PET-OMAD-S (machine-learned potential) run on chalcopyrite CuGaSe2 (space group I-42d), (110) surface, 5.9 Å film finished: surface energy = 0.35 J/m^2